Calculated properties

junction between CdSeTe (Te content 93.75%) and CdSTe (Te content 87.5%), (001) orientation, at the in-plane lattice constant of CdTe | HSE06 + spin-orbit coupling | CBM of CdS0.125Te0.875 relative to CdSe0.0625Te0.9375: -0.104 eV | VBM of CdSe0.0625Te0.9375 relative to CdS0.125Te0.875: 0.00432 eV | computed band gap of CdSe0.0625Te0.9375: 1.20 eV | computed band gap of CdS0.125Te0.875: 1.10 eV